{"formula": "monoclinic Ga2O3 (β phase, C2/m) with a substitutional V density of 6.3×10²⁰/cm³ (1.67% of the Ga lattice sites)", "case": "ordered array of neutral impurities, 6 nearest-neighbor O, pure host's r2SCAN lattice, spin-orbit coupling neglected", "xc": "LAK on r²SCAN geometries", "remark": "not checked against measurements", "mean position of the second-lowest minority-spin-channel V-d state in the conduction band with respect to the valence-band top [eV]": 5.78, "bottom of the second-lowest minority-channel V d state in the conduction band, referenced to the valence band top [eV]": 5.59, "highest energy of the second-lowest minority-spin vanadium d level in the conduction band above the valence-band top [eV]": 6.00, "occupied fraction of the second-lowest minority-spin V d-like level in the CB [%]": 0.0, "percentage of the second-lowest minority-spin V d level in the conduction band localized on V [%]": 62}